First-principles data

gaseous HfF⁻, triplet, anion of: hafnium monofluoride by ωB97M-V//ωB97X-D3(BJ) (remark: the singlet is spin-contaminated, so the true gap is probably about twice this; more diffuse functions might bind the anion more; the ion is at best metastable) → electronic energy of the singlet relative to the triplet 0.18 eV
gaseous TiCl⁻, triplet, anion of: titanium monochloride by r2SCAN-D4//ωB97X-D3(BJ) (remark: the singlet is spin-contaminated, so the true gap is probably about twice this) → electronic energy of the singlet relative to the triplet 0.51 eV
gaseous Nb(OH)2⁺, triplet, cation of: dihydroxoniobium by ωB97M-V//ωB97X-D3(BJ) (remark: the singlet is spin-contaminated, so the true gap is probably about twice this) → electronic energy of the singlet relative to the triplet 0.34 eV
gaseous TiF(NH3)⁺, triplet, cation of: amminefluorotitanium by B2GP-PLYP-D3(BJ)//ωB97X-D3(BJ) (remark: the singlet is spin-contaminated, so the true gap is probably about twice this) → electronic energy of the singlet relative to the triplet 0.31 eV
gaseous V(OMe)2⁺, triplet, cation of: dimethoxovanadium by r2SCAN-D4//ωB97X-D3(BJ) (remark: the singlet is spin-contaminated, so the true gap is probably about twice this) → electronic energy of the singlet relative to the triplet 0.15 eV
gaseous GeEt⁻, triplet, anion of: ethylgermanium by ωB97M-V//ωB97X-D3(BJ) (remark: the singlet is spin-contaminated, so the true gap is probably about twice this) → electronic energy of the singlet relative to the triplet 0.20 eV
gaseous RhBr, name: rhodium monobromide by B2GP-PLYP-D3(BJ)//ωB97X-D3(BJ) (remark: the singlet is spin-contaminated, so the true gap is probably about twice this) → electronic energy of the singlet relative to the triplet 0.36 eV
gaseous RuF6, name: ruthenium hexafluoride by r2SCAN-D4//ωB97X-D3(BJ) (remark: the singlet is spin-contaminated, so the true gap is probably about twice this) → electronic energy of the singlet relative to the triplet 0.30 eV
gaseous RuI(CO)⁺, triplet, cation of: carbonyliodoruthenium by ωB97M-V//ωB97X-D3(BJ) (remark: the singlet is spin-contaminated, so the true gap is probably about twice this) → electronic energy of the singlet relative to the triplet 0.27 eV
gaseous NiCl2(NMe3), name: dichloro(trimethylamine)nickel by ωB97M-V//ωB97X-D3(BJ) (remark: the singlet is spin-contaminated, so the true gap is probably about twice this) → electronic energy of the singlet relative to the triplet 0.49 eV
gaseous MoCp2Me⁺, triplet, cation of: bis(cyclopentadienyl)(methyl)molybdenum by ωB97M-V//ωB97X-D3(BJ) (remark: a ground state's spin is unsure) → electronic energy of the singlet relative to the triplet 0.10 eV
gaseous NiCpF, name: (cyclopentadienyl)fluoronickel by ωB97M-V//ωB97X-D3(BJ) (remark: the singlet is spin-contaminated, so the true gap is probably about twice this) → electronic energy of the singlet relative to the triplet 0.54 eV